Simulation summary

## Fe₅O₈ (100) surface [C2/m, #12], 4.8 Å thick film
PBEsol results
remark: doubtful
γ_surf: 0.86 J m⁻²

## W₂Nb₅ (100) surface [I4/mmm, #139], 6.4 Å thick film
HISS results
remark: doubtful: it includes the strain energy of another functional's geometry
γ_surf: 3.27 J m⁻²

## CuMgBa (100) surface [P4/nmm, #129], 10.8 Å thick film
PBEsol results
γ_surf: 0.67 J m⁻²

## La2C2O [C2/c], (010) surface, 4.3 Å film
HSE12s results
remark: doubtful: it includes the strain energy of another functional's geometry
γ_surf: 0.85 J m⁻²

## Pt5Ag6 [C2/m], (001) surface, 13.3 Å film
HSE12 results
remark: doubtful: it includes the strain energy of another functional's geometry
γ_surf: 1.20 J m⁻²

## CuZr₈ (100) surface [I4/mmm, #139], 9.5 Å thick film
EAM (force field) results
γ_surf: 1.46 J m⁻²

## orthorhombic perovskite TiCaO₃ (001) surface, 5.3 Å thick film
PBEsol results
γ_surf: 0.99 J m⁻²

## ZrLaSi (100) surface [P4/nmm, #129], 4.3 Å thick film
HSE06 results
remark: doubtful: it includes the strain energy of another functional's geometry
γ_surf: 1.18 J m⁻²

## In₅Pt (100) surface [I4/mcm, #140], 3.5 Å thick film
r2SCAN results
γ_surf: 0.64 J m⁻²

## MgNi2P2 [I4/mmm], (100) surface, 7.6 Å film
MACE-MPA-0 (machine-learned potential) results
γ_surf: 0.88 J m⁻²

## MgCdTe2 [Pmn21], (110) surface, 11.9 Å film
PBEsol results
γ_surf: 0.28 J m⁻²

## BiSn₂Au₆ (001) surface [C2/c, #15], 14.0 Å thick film
PBEsol results
γ_surf: 0.50 J m⁻²

## Sn₂HfGeO₈ (010) surface [Immm, #71], 10.0 Å thick film
PBEsol results
γ_surf: 1.09 J m⁻²

## orthorhombic RuB₂ (100) surface, 5.7 Å thick film
HSE06 results
remark: doubtful: it includes the strain energy of another functional's geometry
γ_surf: 2.82 J m⁻²

## RbIO2F2 [Pca21], (100) surface, 8.4 Å film
r2SCAN+rVV10 results
γ_surf: 0.31 J m⁻²

## Ca2Zn3In [Cm], (010) surface, 6.8 Å film
HSEsol results
remark: doubtful: it includes the strain energy of another functional's geometry
γ_surf: 0.98 J m⁻²

## NiHf₂C (001) surface [Cmcm, #63], 10.1 Å thick film
PET-OMat-S (machine-learned potential) results
γ_surf: 2.28 J m⁻²

## Pd₂LaMg₂ (100) surface [I4/mmm, #139], 10.3 Å thick film
rVV10 results
remark: doubtful: it includes the strain energy of another functional's geometry
γ_surf: 1.11 J m⁻²

## Sn₆CaSr (101̄1) surface [R3̄m, #166], 11.5 Å thick film
N12 results
remark: doubtful: it includes the strain energy of another functional's geometry
γ_surf: 0.41 J m⁻²

## CeSrN₂ (101̄0) surface [R3̄m, #166], 10.4 Å thick film
r2SCAN results
γ_surf: 1.92 J m⁻²

## Zn₄Cu₄Ca (101) surface [I4/m, #87], 3.8 Å thick film
r2SCAN+D3(BJ) results
γ_surf: 1.39 J m⁻²

## Rb₂N₃I (100) surface [P4/mbm, #127], 9.3 Å thick film
HSE06 results
γ_surf: 0.14 J m⁻²

## RbAgHgSe2 [C2/m], (010) surface, 4.4 Å film
LDA results
remark: doubtful: it includes the strain energy of another functional's geometry
γ_surf: 0.44 J m⁻²

## PtV₂ (001) surface [Fmmm, #69], 5.9 Å thick film
r2SCAN results
γ_surf: 3.44 J m⁻²